Crystal & Space group & Method & Result \\
\hline
RbInP2O7 & P21/c & DFT-r2SCAN & EFG V_zz (Rb) -3.46 ×10²¹ V/m²; quadrupole asymmetry parameter for rubidium 0.15; magnitude of e²qQ/h at the Rb site 11.2 MHz; highest zero-field quadrupole resonance frequency of the Rb nuclei 5.60 MHz; EFG V_zz (In) -2.93 ×10²¹ V/m²; quadrupole asymmetry parameter for indium 0.19 \\
Ho2OsGe2 & C2/m & DFT-r2SCAN & interband part of Im ε(ω) at a photon energy of 3 eV 16; interband part of Im ε(ω) at a photon energy of 5 eV 9.7 \\
C6H6As2Cl4N2 & P-1 & r2SCAN+rVV10 shifted to the HSE06 gap & photon energy at which the direct absorption coefficient reaches 1 μm⁻¹ 3.91 eV; calculated energy difference ΔE (absorption onset minus band gap) 0.13 eV; photon energy at which the direct absorption coefficient reaches 10 μm⁻¹ 4.29 eV; linear absorption coefficient (direct transitions, 589 nm) 0.00 per μm; theoretical maximum power conversion efficiency of a 0.5 μm thick solar cell from direct absorption 0.1 % \\
Mg3Ga3Al & C2/m & DFT-r2SCAN & EFG V_zz (Al) 0.93 ×10²¹ V/m²; quadrupole asymmetry parameter for aluminum 0.88; magnitude of e²qQ/h at the Al site 3.29 MHz; highest zero-field quadrupole resonance frequency of the Al nuclei 0.889 MHz \\